Simulation summary

[DFT-HSE06] As dangling bond (backed by one Al, one Ga and one In) with added H near the interface of Al2O3 on As-terminated In0.5Ga0.5As(001), distance from interface 1 1.1 Å, within In₀.₅Ga₀.₅As, upper (001) face ending in As and adjoining Al₂O₃ (remark: one site in one model; shallow levels aren't counted; a lower structure may be missing): defect charge q stable over the whole In₀.₅Ga₀.₅As bandgap = 0.00 e